DFT results

According to r2SCAN with spin–orbit coupling, LaBi5O9 (Cm) has a r²SCAN bandgap including SOC of 1.61 eV.

At the r²SCAN level, BaAg2CrS4 (I222) shows a heat of formation of -0.95 eV/atom.

According to r²SCAN, Sr11(CN2)2N6 (P42/mnm) has a n(C 2p) per atom summed over filled states of 2.0, a normalized first moment of the occupied C 2p projected density of states about the VBM of -6.98 eV, a n(N 2p) per atom summed over filled states of 4.5 and a normalized first moment of the occupied N 2p projected density of states about the VBM of -1.89 eV.

At the r2SCAN+rVV10 level, Tl3OAt (P63/mmc) shows an energy spacing of the two uppermost valence bands of 0.60 eV.

At the r²SCAN level, Y2AuZn5 (Cmcm) shows a heat of formation of -0.50 eV/atom.

According to r²SCAN, BaY2Mg3 (P4/mmm) has a bare plasma frequency ωpl of 2.70 eV, an rms Fermi velocity ⟨v_F²⟩^(1/2) of 2.98 ×10⁵ m/s, a resistivity–mean free path product (ρλ) of 21.9 ×10⁻¹⁶ Ω m², a smallest principal plasma frequency of 2.16 eV, a maximum plasma frequency of 2.93 eV and a ρλ product along the best axis of 19.1 ×10⁻¹⁶ Ω m².

According to r2SCAN+rVV10, RbTlCeCl6 (P-31c) has an electric field gradient Vzz at Ce of 3.58 ×10²¹ V/m², an EFG asymmetry parameter η at the Ce site of 0.00, an electric field gradient Vzz at Cl of 4.39 ×10²¹ V/m², an EFG asymmetry parameter η at the Cl site of 0.41, a Cl quadrupolar coupling magnitude of 8.67 MHz and a highest zero-field quadrupole resonance frequency of the Cl nuclei of 4.45 MHz.

According to r²SCAN, Ta5Al (Cmmm) has a R at λ = 450 nm of 53 %, a R at λ = 550 nm of 58 %, a R at λ = 633 nm of 60 % and a R at λ = 650 nm of 60 %.

At the r2SCAN+rVV10 level, RbCa2Br5 (Immm) shows an electron effective mass along [100] of 0.57 m0, an electron effective mass along the b axis of 0.85 m0 and an electron effective mass along c of 1.1 m0.

According to r²SCAN, AuIn2Ga (R3m) has a λ at the reflectance dip of 480 nm and a reflectivity at the dip of 72 %.

According to r²SCAN, Ti2AuC (Cmcm) has an unscreened free-electron (Drude) plasma energy of 3.29 eV, a minimum unscreened ħω_p over polarizations of 2.37 eV, a lowest plasmon energy of 11.63 eV, a solar-weighted absorptance of an optically thick sample of 45 %, a visible light transmission (VLT) through a 10 nm film of 28 % and a width of the photon-energy range with hyperbolic dispersion of 0.00 eV.

According to r²SCAN, ScZr3 (Pmmn) has a bare plasma frequency ωpl of 3.12 eV, an rms Fermi velocity ⟨v_F²⟩^(1/2) of 3.61 ×10⁵ m/s, a resistivity–mean free path product (ρλ) of 19.8 ×10⁻¹⁶ Ω m², a smallest principal plasma frequency of 2.94 eV, a maximum plasma frequency of 3.38 eV and a ρλ product along the best axis of 16.4 ×10⁻¹⁶ Ω m².